{"formula": "Mo6Ni3GaN2", "sg": "R32", "xc": "r2SCAN", "rigidity modulus [GPa]": 139, "Young's modulus [GPa]": 358}
{"formula": "Na2CuBeAl3Si2", "sg": "Imm2", "xc": "r2SCAN", "rigidity modulus [GPa]": 38, "Young's modulus [GPa]": 92}
{"formula": "K2PbCdSe4", "sg": "I-42m", "xc": "r²SCAN+rVV10", "rigidity modulus [GPa]": 15, "Young's modulus [GPa]": 38}
{"formula": "Y3PON4", "sg": "I4/mcm", "xc": "r2SCAN", "rigidity modulus [GPa]": 123, "Young's modulus [GPa]": 302}
{"formula": "CoNiSi2", "sg": "P21", "xc": "r2SCAN", "rigidity modulus [GPa]": 100, "Young's modulus [GPa]": 262}
{"formula": "CsRbWMo2Tc3Sb3Se3", "sg": "P21/m", "xc": "r²SCAN+rVV10", "rigidity modulus [GPa]": 17, "Young's modulus [GPa]": 44}
{"formula": "LaPrF6", "sg": "P321", "xc": "r²SCAN+rVV10", "rigidity modulus [GPa]": 49, "Young's modulus [GPa]": 130}
{"formula": "BaRuO3", "sg": "P21/m", "xc": "r2SCAN", "rigidity modulus [GPa]": 38, "Young's modulus [GPa]": 97}